Simulation summary

formula & symmetry & system & method & remark & result \\
\hline
Cs2Hg2Br2I3Cl & Pm & +1.6% uniaxial strain along [001] & DFT (r2SCAN) & doubtful: the cell may not be fully relaxed & distance from iodine to the furthest atom in its first coordination sphere 2.788 Å \\
NaAgI$_6$ & P$\bar{1}$ & (001) in-plane biaxial strain of -0.75% & hybrid DFT (HSE06) & - & distance from iodine to the furthest atom in its first coordination sphere 2.717 Å; strain component in the direction normal to (001) 0.925 % \\
C4H5IN2O & P-1 & at 2 GPa & r2SCAN+D3(BJ) & - & distance from iodine to the furthest atom in its first coordination sphere 2.046 Å; relative volume change -11.36 % \\
ScBr$_2$I & C2/m & (001) in-plane biaxial strain of -2.4% & HSE06+D3 & - & distance from iodine to the furthest atom in its first coordination sphere 2.863 Å; strain component in the direction normal to (001) 1.203 % \\
hexaiodobenzene (C$_6$I$_6$) & - & (001) in-plane biaxial strain of -1.5% & HSE06+D3 & - & distance from iodine to the furthest atom in its first coordination sphere 2.092 Å \\
C$_2$I$_4$O$_2$Pt$_2$ & C2/c & at a pressure of 2 GPa & r2SCAN+D3(BJ) & - & distance from iodine to the furthest atom in its first coordination sphere 2.647 Å; relative volume change -12.72 % \\
Rb$_2$MgIBr$_3$ & Immm & - & hybrid DFT (HSE06) & - & distance from iodine to the furthest atom in its first coordination sphere 2.894 Å \\